RbPdH in P4/nmm | a learned potential, on a structure that the potential relaxed and DFT didn't | volume of the MLFF-optimized structure without DFT optimization 24.67 A^3/atom | MLIP formation energy (MLIP-relaxed structure, no DFT relaxation) -0.098 eV/atom | ML-potential decomposition energy (negative if stable, structure relaxed by the potential and not by DFT) 121 meV/atom
ScAlMoO6 in P321 | a learned potential, on a structure that the potential relaxed and DFT didn't | volume of the MLFF-optimized structure without DFT optimization 10.43 A^3/atom | MLIP formation energy (MLIP-relaxed structure, no DFT relaxation) -2.893 eV/atom | ML-potential decomposition energy (negative if stable, structure relaxed by the potential and not by DFT) 76 meV/atom
Li2CdSnAs in P4/nmm | a learned potential, on a structure that the potential relaxed and DFT didn't | volume of the MLFF-optimized structure without DFT optimization 20.63 A^3/atom | MLIP formation energy (MLIP-relaxed structure, no DFT relaxation) -0.397 eV/atom | ML-potential decomposition energy (negative if stable, structure relaxed by the potential and not by DFT) 102 meV/atom
MgIrH in P4/mmm | a learned potential, on a structure that the potential relaxed and DFT didn't | volume of the MLFF-optimized structure without DFT optimization 10.79 A^3/atom | MLIP formation energy (MLIP-relaxed structure, no DFT relaxation) -0.246 eV/atom | ML-potential decomposition energy (negative if stable, structure relaxed by the potential and not by DFT) 98 meV/atom
Nb8RhIn in P4/m | a learned potential, on a structure that the potential relaxed and DFT didn't | volume of the MLFF-optimized structure without DFT optimization 17.70 A^3/atom | MLIP formation energy (MLIP-relaxed structure, no DFT relaxation) -0.091 eV/atom | ML-potential decomposition energy (negative if stable, structure relaxed by the potential and not by DFT) 66 meV/atom
Cs2AgAuBr4 in Cm | a learned potential, on a structure that the potential relaxed and DFT didn't | volume of the MLFF-optimized structure without DFT optimization 37.27 A^3/atom | MLIP formation energy (MLIP-relaxed structure, no DFT relaxation) -1.132 eV/atom | ML-potential decomposition energy (negative if stable, structure relaxed by the potential and not by DFT) 66 meV/atom
HfAuSi in Pnma | a learned potential, on a structure that the potential relaxed and DFT didn't | volume of the MLFF-optimized structure without DFT optimization 16.76 A^3/atom | MLIP formation energy (MLIP-relaxed structure, no DFT relaxation) -0.594 eV/atom | ML-potential decomposition energy (negative if stable, structure relaxed by the potential and not by DFT) 14 meV/atom
PbTe2 in P-3m1 | a learned potential, on a structure that the potential relaxed and DFT didn't | volume of the MLFF-optimized structure without DFT optimization 31.85 A^3/atom | MLIP formation energy (MLIP-relaxed structure, no DFT relaxation) -0.052 eV/atom | ML-potential decomposition energy (negative if stable, structure relaxed by the potential and not by DFT) 185 meV/atom
YCuCl in P-3m1 | a learned potential, on a structure that the potential relaxed and DFT didn't | volume of the MLFF-optimized structure without DFT optimization 22.76 A^3/atom | MLIP formation energy (MLIP-relaxed structure, no DFT relaxation) -1.229 eV/atom | ML-potential decomposition energy (negative if stable, structure relaxed by the potential and not by DFT) 85 meV/atom
Ca2Al4C in F-43m | a learned potential, on a structure that the potential relaxed and DFT didn't | volume of the MLFF-optimized structure without DFT optimization 20.52 A^3/atom | MLIP formation energy (MLIP-relaxed structure, no DFT relaxation) -0.019 eV/atom | ML-potential decomposition energy (negative if stable, structure relaxed by the potential and not by DFT) 321 meV/atom
Cs2PdBi6 in P-6 | a learned potential, on a structure that the potential relaxed and DFT didn't | volume of the MLFF-optimized structure without DFT optimization 38.15 A^3/atom | MLIP formation energy (MLIP-relaxed structure, no DFT relaxation) -0.173 eV/atom | ML-potential decomposition energy (negative if stable, structure relaxed by the potential and not by DFT) 179 meV/atom
BaIn4Te in Cmmm | a learned potential, on a structure that the potential relaxed and DFT didn't | volume of the MLFF-optimized structure without DFT optimization 31.62 A^3/atom | MLIP formation energy (MLIP-relaxed structure, no DFT relaxation) -0.638 eV/atom | ML-potential decomposition energy (negative if stable, structure relaxed by the potential and not by DFT) 60 meV/atom
Li5InB3 in C2/m | a learned potential, on a structure that the potential relaxed and DFT didn't | volume of the MLFF-optimized structure without DFT optimization 13.60 A^3/atom | MLIP formation energy (MLIP-relaxed structure, no DFT relaxation) -0.196 eV/atom | ML-potential decomposition energy (negative if stable, structure relaxed by the potential and not by DFT) 52 meV/atom
BaIn3P in P4/nmm | a learned potential, on a structure that the potential relaxed and DFT didn't | volume of the MLFF-optimized structure without DFT optimization 29.34 A^3/atom | MLIP formation energy (MLIP-relaxed structure, no DFT relaxation) -0.419 eV/atom | ML-potential decomposition energy (negative if stable, structure relaxed by the potential and not by DFT) 163 meV/atom
KHTeO3 in P2_1 | a learned potential, on a structure that the potential relaxed and DFT didn't | volume of the MLFF-optimized structure without DFT optimization 16.28 A^3/atom | MLIP formation energy (MLIP-relaxed structure, no DFT relaxation) -1.391 eV/atom | ML-potential decomposition energy (negative if stable, structure relaxed by the potential and not by DFT) 51 meV/atom
Cu5S6 in R-3 | a learned potential, on a structure that the potential relaxed and DFT didn't | volume of the MLFF-optimized structure without DFT optimization 18.71 A^3/atom | MLIP formation energy (MLIP-relaxed structure, no DFT relaxation) 0.002 eV/atom | ML-potential decomposition energy (negative if stable, structure relaxed by the potential and not by DFT) 234 meV/atom